{"formula": "hydroxylated (-111) surface of monoclinic ZrO2 with 4.5 bridging OH groups per nm²", "case": "surface Zr atom (bonded to 6 O, and to O of the adsorbate; 1.2 Å below the adsorbate-free surface's top heavy atom) beside intact adsorbed Hf(MeCp)2Me(OMe), coverage 0.75 per nm²", "xc": "HSE06 ΔSCF on r2SCAN+rVV10 geometries", "remark": "its lab check passed, but had no case like this; less sure for a transition metal in a compound", "Zr 3d5/2 binding energy shift relative to the substrate peak [eV]": 0.37}